r2SCAN+rVV10 predicts that the reaction [CH3S]* + Mo(CO)6 → [CH3S]Mo(CO)5* + CO at a full inhibitor layer of methanethiol (bound by MeSH → CH3S* + ½ H2; 6.2 per nm²), less one molecule per cell, on clean TiN(100) surface (slab cell with a surface area of 1.78 nm²) has a d<sub>TS</sub>(Mo–S), reacting atoms of 3.21 Å and a d<sub>TS</sub>(Mo–C), reacting atoms of 3.13 Å. r2SCAN+rVV10 gives the reaction [C4H9S]* + MoO2Cl2 → Cl* + [C4H9S]MoO2Cl at a full inhibitor layer of butanethiol (bound by BuSH + F* → C4H9S* + HF; 4.2 per nm²) on amorphous HfO2 with 6.7 F per nm² (1.19 nm² cell) (remark: an unconfirmed saddle; one patch of a glass that a learned potential made; the slab has a lower form) a d<sub>TS</sub>(Mo–S), reacting atoms of 2.61 Å, a d<sub>TS</sub>(Cl–Hf), reacting atoms of 2.64 Å, a d<sub>TS</sub>(Mo–Cl), reacting atoms of 2.86 Å and a d<sub>TS</sub>(S–Hf), reacting atoms of 2.81 Å.